DFT results

## solid Mo [Im-3m], etch reaction Mo(s) + 3 Hhfac(g) → Mo(hfac)3(g) + 1.5 H2(g)
RPBE//r2SCAN+rVV10 results
remark: only r2SCAN+rVV10 has a lab check's verdict
energy of the overall reaction per atom removed: -0.42 eV

## an isolated pair of neutral Sb and Au atoms, lowest electronic state found, relative to the separate atoms
scalar-relativistic r2SCAN results
remark: not checked against measurements
interaction potential at an internuclear distance of 0.4 Å: 8693.2 eV
interaction potential at an internuclear distance of 0.45 Å: 6063.1 eV
interaction potential at an internuclear distance of 0.5 Å: 4380.0 eV
interaction potential at an internuclear distance of 0.6 Å: 2453.9 eV
interaction potential at an internuclear distance of 0.7 Å: 1418.2 eV
interaction potential at an internuclear distance of 0.8 Å: 842.8 eV

## NF3 on F-terminated monoclinic ZrO2(-111), 18.0 F per nm², coverage 0.75 per nm², intact
r2SCAN+rVV10 results
remark: the surface is metastable, as it has a lower form
adsorption-induced deformation energy of the surface: 0.03 eV
distortion energy of the adsorbate, E_dist,ads: 0.01 eV
adsorbate-slab interaction energy, excluding deformation energies: -0.38 eV
non-local van der Waals contribution to the adsorption energy: -0.21 eV
adsorption-induced change in zero-point energy: 0.03 eV
highest normal-mode wavenumber of the adsorbate in the harmonic approximation: 1068 cm⁻¹

## the C11b MoSi2(110) / Si-terminated fluorite NiSi2(111) junction, listed from the bottom up, matched at 3:4 surface cells, strained by up to 1.5%, close-packed rows parallel
r²SCAN results
remark: an idealized interface; a lower structure may exist
interlayer spacing (between the lower MoSi2 and the upper NiSi2): 2.01 Å
shortest Si-Si distance (between the lower MoSi2 and the upper NiSi2): 2.38 Å
smallest nearest-neighbour Si–Ni separation between the lower MoSi2 and upper NiSi2 crystals: 2.33 Å
smallest nearest-neighbour Mo–Si separation between the lower MoSi2 and upper NiSi2 crystals: 2.45 Å
smallest nearest-neighbour Mo–Ni separation between the lower MoSi2 and upper NiSi2 crystals: 2.90 Å

## amorphous SiO2 with a surface OH density of 4.1 nm⁻², band of the O-H stretch of weakly hydrogen-bonded OH bonded to Si (one mode per cell), 1.5 nm² cell
PBEsol results
remark: not checked against measurements; one small patch, and a learned potential made the glass; rough, from few k-points
infrared band strength per cell, summed over the two in-plane axes: 280 km/mol

## a-HfO2 (6.7 OH/nm²), full inhibitor layer of 1,2-ethanedithiol (bound by ethanedithiol + OH* → C2H5S2* + H2O), 1.19 nm² cell, 3.3 molecules per nm²
HSE06-D3(BJ)//r2SCAN+rVV10 results
remark: r2SCAN+rVV10 missed its lab check on layers' densities and losses; one patch of a glass that a learned potential made; the full layer is unfavourable at 200 °C and 100 Pa
mean reaction energy, ΔE_rxn, per molecule: -0.48 eV
reaction energy for re-adsorption of the most weakly bound molecule: -0.06 eV

## TiI4 + AlCl3 → AlCl3I + TiI3 reaction with all species adsorbed on Al-terminated Al3Ti(110)
optB88-vdW//rev-vdW-DF2 results
remark: this method puts whole depositions too far uphill
reaction energy relative to isolated adsorbed species, without coadsorbate interactions: 0.65 eV

## P21/c Hf0.5Zr0.5O2 co-doped with 6.25% La and 3.12% Ti on the cation sublattice, charge-compensated by vacancies on 1.56% of O sites, stress-free, one quasi-random Zr15Hf14La2TiO63 cell
LDA results
remark: not checked against measurements
total energy difference with respect to the polar Pca2_1 polymorph: -19.3 meV per formula unit

## thermal ALD of Rh on Rh(111) using CpRh(COD) and NH3, doses: 10 Pa for 2 s then 100 Pa for 10 s, with 5 s purges, cod: 1,5-cyclooctadiene
a mean-field microkinetic model on rev-vdW-DF2 (worse than guessing on published processes) results
remark: this model missed its lab check; the model has no sink for the precursor's carbon, so any that stays limits growth; self-limited growth
net number of Rh atoms deposited per unit area per cycle at 400 °C: 1.4 atoms/nm²

## borophosphosilicate glass (Si28B6P4O75, B:P:Si = 3:2:14), reaction B-O + H2 → B-H + H-O of one molecule with one B-O bond, at one 1.37 Å bond picked as typical, with the attacked B bonded to 3 O, and the leaving O to 1 B and 1 Si at an angle of 138° to the bond
transition-state theory on r2SCAN+rVV10 results
remark: not checked against measurements; the glass is a bond-switching model; no tunnelling or back reaction
log10 of the attempt frequency in s⁻¹ at 25 °C, including the zero-point energy factor: 11.2
log10 rate coefficient (s⁻¹, molecule already at the bond, 400 °C): -5.8
log10 of the reaction rate per bond in s⁻¹ at 400 °C, in equilibrium with the gas at 1 bar: -10.2
log10 of the attempt frequency in s⁻¹ at 400 °C, including the zero-point energy factor: 11.1
log10 rate coefficient (s⁻¹, molecule already at the bond, 900 °C): 1.2
log10 of the reaction rate per bond in s⁻¹ at 900 °C, in equilibrium with the gas at 1 bar: -3.1

## a 4-atom Cu cluster on Si(100)-(2×1), with one Cl on each dimer atom, unreacted with the surface
HSE06+D3(BJ)//r2SCAN+rVV10 results
remark: the same calculation in r2SCAN+rVV10 missed its lab check; an atom lies within the surface; rests on an intact structure that is metastable against reacting with the surface; the flat form isn't level
energy of the heaped or upright form less the flat-lying form: -0.18 eV

## scission of CH3NCH2* into CH3NCH* and H* on Si-terminated MnP-type RhSi(011) (cell axes ordered b < a < c)
optB88-vdW//rev-vdW-DF2 results
remark: the same calculation in rev-vdW-DF2 missed its lab check
barrier height from the adsorbed reactant to the transition state: 0.70 eV
transition-state energy referenced to the vapor-phase reactant: -0.80 eV